{"compound": "Ba₂TiSnO₆", "space_group": "P4/mmm, #123", "system": "+2.4% uniaxial strain along [001]", "method": "r²SCAN", "remark": "doubtful", "orientationally averaged effective hole mass (harmonic average) [m_e]": 1.162}
{"compound": "zinc-blende ZnSe", "space_group": "F-43m", "method": "PBEsol", "orientationally averaged effective hole mass (harmonic average) [m_e]": 0.217, "experiment": "hole mass = 0.6 m_e (zincblende, 300 K)"}
{"compound": "ZnGaAlO₄", "space_group": "R3m, #160", "system": "+2.25% shear strain between [11-20] and [1-100]", "method": "LDA", "remark": "doubtful", "orientationally averaged effective hole mass (harmonic average) [m_e]": 1.247}
{"compound": "Pb4Se3S", "space_group": "Pm-3m", "method": "PBE", "orientationally averaged effective hole mass (harmonic average) [m_e]": 0.120}
{"compound": "InAlSeTe", "space_group": "P3m1, #156", "system": "+1.6% biaxial strain in the (0001) plane", "method": "rev-vdW-DF2", "orientationally averaged effective hole mass (harmonic average) [m_e]": 0.236, "strain energy [meV per atom]": 3.505, "mean in-plane normal stress in the tension-positive convention [GPa]": 1.138}
{"compound": "β-GaSe", "space_group": "P63/mmc", "system": "+3.38% shear strain between [1-100] and [0001]", "method": "LDA", "orientationally averaged effective hole mass (harmonic average) [m_e]": 0.193, "strain energy [meV per atom]": 0.771, "τ [GPa]": 0.296, "experiment": "unstrained GaSe (hexagonal, P63/mmc): hole mass = 0.8 m_e (in the basal plane)"}
{"compound": "SrGeO3", "space_group": "R32", "system": "at 10 GPa", "method": "PBE", "orientationally averaged effective hole mass (harmonic average) [m_e]": 2.204}
{"compound": "CdPbSe2", "space_group": "P3m1", "method": "r²SCAN+SOC", "remark": "doubtful", "orientationally averaged effective hole mass (harmonic average) [m_e]": 0.456}
{"compound": "InGa₂AlO₆", "space_group": "Cm, #8", "system": "at 3 GPa", "method": "LDA", "remark": "doubtful", "orientationally averaged effective hole mass (harmonic average) [m_e]": 4.730}
{"compound": "Na4AgCl5", "space_group": "Immm", "method": "PBE", "remark": "doubtful", "orientationally averaged effective hole mass (harmonic average) [m_e]": 1.583}
{"compound": "HfGeSi₂O₈", "space_group": "P3m1, #156", "method": "SCAN", "orientationally averaged effective hole mass (harmonic average) [m_e]": 1.994}
{"compound": "alpha-gallium phosphate", "system": "-2.4% biaxial strain in the (0001) plane", "method": "PBE", "remark": "doubtful", "orientationally averaged effective hole mass (harmonic average) [m_e]": 3.485}